Calculated properties

Crystal	System	Functional	Remark	Result
(B, F) co-doped anatase TiO2 (1 B_Ti + 1 F_O in 16 f.u.)	most favorable arrangement found, P1 symmetry, no external stress, a ≤ b in the ideal anatase frame	DFT (LDA)	not checked against measurements; the cell is polar, so this may be a frozen ferroelectric's response; includes local shifts around the defects	ionic polarisation (point-charge model, formal valences) 11.4 μC/cm²
rock-salt magnesia	gold dopant on a magnesium site, total magnetization (μB): 1 for q = +2, 2 for q = +1	DFT-r2SCAN	the spin is unsure; this method missed its lab check	(+2/+1) double donor level above the valence band 0.68 eV; (+2/+1) double donor level below the conduction band 5.01 eV